First-principles data

When Cu3ScO6 [Cmmm] (temperature: 300 K) is calculated with r2SCAN, the lattice thermal conductivity within one 100 nm grain (a) is 5.1 W/(m K), the lattice thermal conductivity within one 100 nm grain (b) is 5.2 W/(m K) and the lattice thermal conductivity within one 100 nm grain (c) is 6.7 W/(m K).
We ran r2SCAN on CaTiN2 [Pmmn] (temperature: 300 K) and found that its lattice thermal conductivity within one 100 nm grain (a) is 5.8 W/(m K), its lattice thermal conductivity within one 100 nm grain (b) is 7.3 W/(m K) and its lattice thermal conductivity within one 100 nm grain (c) is 5.2 W/(m K).
We ran r2SCAN on Zn2TeO5 [C2/c] (temperature: 300 K) and found that its lattice thermal conductivity within one 100 nm grain (a) is 2.5 W/(m K), its lattice thermal conductivity within one 100 nm grain (b) is 2.2 W/(m K) and its lattice thermal conductivity within one 100 nm grain (c) is 3.5 W/(m K).
When BiFe2ScO6 [R3] (temperature: 600 K) is calculated with r²SCAN+U, the lattice thermal conductivity within one 100 nm grain (a) is 2.0 W/(m K), the lattice thermal conductivity within one 100 nm grain (b) is 2.0 W/(m K) and the lattice thermal conductivity within one 100 nm grain (c) is 1.8 W/(m K).
We ran r2SCAN on PtSi3P2 [P1] (at 300 K) and found that its lattice thermal conductivity within one 100 nm grain (a) is 7.9 W/(m K), its lattice thermal conductivity within one 100 nm grain (b) is 8.6 W/(m K) and its lattice thermal conductivity within one 100 nm grain (c) is 7.6 W/(m K).
We ran r2SCAN on MgCdS2 [P-4m2] (temperature: 300 K) and found that its lattice thermal conductivity within one 100 nm grain (a) is 5.8 W/(m K), its lattice thermal conductivity within one 100 nm grain (b) is 5.8 W/(m K) and its lattice thermal conductivity within one 100 nm grain (c) is 2.0 W/(m K).
When thortveitite-type cadmium pyrovanadate (temperature: 300 K) is calculated with r2SCAN, the lattice thermal conductivity within one 100 nm grain (a) is 2.5 W/(m K), the lattice thermal conductivity within one 100 nm grain (b) is 1.8 W/(m K) and the lattice thermal conductivity within one 100 nm grain (c) is 2.2 W/(m K).
When ZnFeP2O7 [P-1] (at 600 K) is calculated with r²SCAN+U, the lattice thermal conductivity within one 100 nm grain (a) is 1.4 W/(m K), the lattice thermal conductivity within one 100 nm grain (b) is 1.8 W/(m K) and the lattice thermal conductivity within one 100 nm grain (c) is 1.5 W/(m K).